Ti4CuZn (space group P4/mmm)
functional: PET-OMat-S (machine-learned potential)
formation energy: -0.15 eV/atom

trigonal ordered MgSe$_{0.5}$Te$_{0.5}$ (space group P3m1, #156), +2.25% shear strain between [0001] and [1-100]
functional: DFT (r2SCAN)
energy relative to the unstrained cell: 0.628 meV/atom
shear stress: 0.298 GPa

w-boron arsenide, -4.5% uniaxial strain along [0001], other dimensions held
functional: hybrid DFT (HSE06)
calculated band gap: 1.46 eV
measured: unstrained BAs (F-43m): band gap 1.8 eV (approximate value)

monoclinic SnLiCsBr$_4$Cl$_2$ (space group C2, #5)
functional: DD-RSH-CAM
calculated smallest direct gap: 5.407 eV

rhombohedral InZnPS (space group R3m, #160)
functional: mBJ
electron effective mass: 0.21 m_e

rhombohedral lanthanum aluminate (LaAlO$_3$) (space group R$\bar{3}$, #148)
functional: DFT (r2SCAN)
static dielectric constant: 21.6
measured: LaAlO3 (rhombohedral perovskite, R-3c): static permittivity 23 (298 K)

tetragonal ordered Mg$_{0.5}$Zn$_{0.5}$O (space group P$\bar{4}$m2, #115)
functional: DFT (PBEsol)
volume: 11.8 Å³/atom

tetragonal CuIr$_2$Hf$_3$ (space group P4/mmm, #123)
functional: SevenNet-l3i5 (machine-learned potential)
remark: doubtful: it relaxed to a cell whose proportions differ from the given one's by over 8%
formation energy: -0.70 eV/atom